Calculated properties

formula  symmetry  theory  remark  enthalpy of formation [eV/atom]
Ti3CuAl2  P2/m, monoclinic  LDA  doubtful: it includes the strain energy of another functional's geometry  -0.3
TaNbTiVSe8  P-1, triclinic  vdW-DF-C09  doubtful: it includes the strain energy of another functional's geometry  -0.7
SnGeS2Se2  C2/m  LDA  -  -0.3
YLuO3  P3m1, trigonal  PBEsol  -  -3.7
ordered Zn0.2Cd0.8S0.2Se0.4Te0.4  Cm, monoclinic  PET-OMat-S (machine-learned potential)  -  -0.6
Sr2CaReS6  I4/m, tetragonal  PBE  -  -1.2
ordered Sc0.75In0.25N  Pmmm, orthorhombic  PET-OMAD-S (machine-learned potential)  -  -1.5
ZrSnS2Se2  P2/m, monoclinic  PET-OMAD-S (machine-learned potential)  doubtful: it includes the strain energy of another functional's geometry  -0.9
BiSbTe3  R3m  r2SCAN+rVV10  doubtful: it includes the strain energy of another functional's geometry  -0.2
Al4Ga2NP2As3  Cm  r²SCAN  -  -0.6
ordered Mg0.5Zn0.5Ge2O5  Amm2, orthorhombic  PBE+D3(BJ)  -  -1.8
InSn  C2/m  PBE  doubtful: it includes the strain energy of another functional's geometry  0.0